| formula | symmetry | case | theory | remark | result |
|---|---|---|---|---|---|
| Mg5ZnO6 | C2/m | N substituting for O (next to 4 Mg and 2 Zn), 1 in 12 | r2SCAN | - | substitutional energy 5.5 eV |
| InN | - | (110)-oriented slab, thickness ~8 Å, Al replacing the outermost In atoms | PBE | - | DOS near EF (about ±0.2 eV) 0.238 states/eV per atom |
| rammelsbergite (NiAs2) | Pnnm | (100) surface, 11.7 Å film | LDA | - | mean nearest-neighbour (NN) spacing 2.273 Å; film thickness measured between the outermost atomic centers 11.12 Å; shortest interatomic distance 2.222 Å |
| Mn2IrCoGe2 | P-6m2 | (11-20) surface, 6.2 Å film | PBEsol | - | mean nearest-neighbour (NN) spacing 2.462 Å; film thickness measured between the outermost atomic centers 4.729 Å; shortest interatomic distance 2.339 Å |
| KLaO₂ | R3̄m | neutral La vacancy defect, 28 atoms/cell | PBEsol | - | mean outward displacement of first-shell atoms from the defect site 0.416 Å; max. displacement of host atoms 0.421 Å |
| MgZnSnGeN4 | P1 | - | PET-OMat-S (machine-learned potential) | - | bulk modulus 134 GPa |
| tetragonal InTe₂Tl | - | - | r²SCAN+rVV10 | doubtful: it includes the strain energy of another functional's geometry | E_f -0.5 eV per atom |
| fluorite-type PtSn2 | Fm-3m | (111) surface, 11.3 Å film | PBEsol | - | work function 4.1 eV |